Calculated properties

Crystal; Symmetry; System; Theory; Result
CoCu₁₅; No. 187; -; SevenNet-0 (machine-learned potential); formation energy 0.04 eV per atom
NiAg₄Al₅; No. 156; biaxially strained by -2% in the (0001) plane; PET-OMat-S (machine-learned potential); "energy relative to the unstrained cell 5.755 meV/atom; mean in-plane stress, positive in tension -2.991 GPa"
U₄B₃C₅; No. 25; +1.2% [100] uniaxial strain; PET-MAD-S 1.6 (machine-learned potential); "energy relative to the unstrained cell 1.167 meV/atom; uniaxial stress, positive in tension 2.730 GPa"
URu₄B; No. 191; -; PBEsol; "density 12.56 g/cm³; mean distance to the nearest neighbour 2.377 Å; lattice constant a 5.193 Å; lattice constant c 7.396 Å; mean distance from the Ru site to its first shell of neighbours 2.387 Å"
NbPt₅Zn₂; No. 139; biaxially strained by -3% in the (001) plane; PBEsol; "density of states within about 0.2 eV of the Fermi level 0.353 states/eV per atom; energy relative to the unstrained cell 27.06 meV/atom; mean in-plane stress, positive in tension -10.84 GPa"
CBr4; I-42m; at 2 GPa; LDA; theoretical band gap 2.40 eV
TiCrAl₆; No. 123; -; PBEsol+DMFT; "largest lasting moment of a d shell in the paramagnet 1.613 μB; largest instantaneous moment of a d shell 2.460 μB; mass enhancement of the quasiparticles 3.566"
NbW2S3Se3; P3m1; -; r2SCAN+D3(BJ); density of states within about 0.2 eV of the Fermi level 0.301 states/eV per atom
InGa7Se7S; P3m1; +3% biaxial strain in the (0001) plane; PET-OMAD-S+D3(BJ) (machine-learned potential); "energy relative to the unstrained cell 13.71 meV/atom; mean in-plane stress, positive in tension 3.007 GPa"
ZrTaNbMoS₈; No. 25; -; HSE12s; net magnetic moment 0.10 μB per atom
BaAu₂Bi₄; No. 65; -; r2SCAN+D3(BJ); density of states within about 0.2 eV of the Fermi level 0.452 states/eV per atom
Y₃Ir₃Sn; No. 63; -; PBEsol; formation energy -0.77 eV per atom